First-principles data

DFT (PBE) predicts that trigonal titanium niobium aluminum carbide TiNb3Al2C2 (P-3m1) ((0001)-plane biaxial strain: +2%, cell clamped out of plane) has a calculated band gap of 0.0 eV.

DFT-LDA predicts that hexagonal C2SiTa3 (P6_3/mmc) has a calculated band gap of 0.0 eV.

r2SCANh gives Y2HfGeO7 (Cm) a calculated band gap of 3.7 eV.

GW (G0W0@LDA) predicts that tetragonal ordered Sc0.5In0.5N (P4/mmm) has a calculated band gap of 1.4 eV.

DFT (PBEsol) predicts that tetragonal tungsten sulfide WS3 (P4/nmm) (pressure: 4 GPa) has a calculated band gap of 0.0 eV.

Measurements on HfO3Sr (Pm-3m) find a band gap of 6.1 eV (cubic perovskite). SCAN gives cubic perovskite HfO3Sr a calculated band gap of 4.3 eV.

DFT (PBE) gives tetragonal lead zirconium tin oxide Pb2ZrSnO6 (P4mm) (-1.5% (100) biaxial strain) a calculated band gap of 2.3 eV.

HSE06@PBE predicts that orthorhombic Na2O3Si (Cmc2_1) has a calculated band gap of 5.7 eV.

r2SCAN+rVV10 predicts that monoclinic mercury tungsten oxide Hg2WO4 (C2/c) has a calculated band gap of 1.9 eV.

HSE06 hybrid DFT predicts that orthorhombic C2O6Ti (C222) has a calculated band gap of 4.4 eV.

HSE06@PBE gives TaNbO5 (Pmn21) (+0.75% biaxial strain in the (010) plane) a calculated band gap of 3.9 eV.

In the lab, unstrained NiO (NaCl type, Fm-3m) shows a band gap of 4.0 eV. DFT (PBEsol) predicts that tetragonal nickel oxide NiO (P4_2/mmc) (with the lattice vectors of PdO) has a calculated band gap of 0.0 eV.

HSE06@PBE predicts that In2GaAlSe6 (Cm) has a calculated band gap of 1.0 eV.

r2SCAN meta-GGA gives orthorhombic silver zinc gallium sulfide AgZn2GaS4 (Pmn2_1) a calculated band gap of 2.2 eV.

HSE06@PBE gives double perovskite Ba2MoO6Zn (pressure: 12 GPa) a calculated band gap of 4.1 eV.

HSE06@PBE gives orthorhombic HNaO (sheared by +5.4% between the [100] and [010] axes) a calculated band gap of 4.6 eV.